Calculated properties

compound  symmetry  case  theory  remark  result
tetragonal TiAlN₂  #141  point defect Bᵢ, under 1 bar each of B2H6 and H2, if no compound forms  r²SCAN+rVV10 on rescaled r²SCAN geometries  not checked against measurements  log10 of the boron solubility (atoms per host atom) at 100 °C -72.3; log10 of the boron solubility (atoms per host atom) at 400 °C -37.8; log10 of the boron solubility (atoms per host atom) at 800 °C -21.7
V_O with NH added, near the amorphous La₂O₃/amorphous SiO₂ interface  -  0.5 Å into the amorphous La2O3 from interface 1  r²SCAN  one site in one model; shallow levels aren't counted; the passivant doesn't stay bonded at the defect; includes a wider rearrangement of the stack; its depth differs with its charge  lowest-formation-energy charge state with the Fermi level at the valence band edge of amorphous La₂O₃ 5 e; q at EF = E_CBM of amorphous La₂O₃ -2 e
AuAl2  Fm-3m  Y on Au's site  RPBE on r²SCAN geometries  not checked against measurements  heat of solution of yttrium (references: bulk Y and bulk Au) 2.96 eV
hexagonal tungsten carbide  #187  point defect Ge_W, rich limits set by the pure elements or spontaneous vacancies, ignoring other compounds  RPBE on r²SCAN geometries  not checked against measurements  Ge impurity formation energy in the W-rich limit, referenced to bulk Ge 5.35 eV; Ge impurity formation energy in the C-rich limit, referenced to bulk Ge 4.95 eV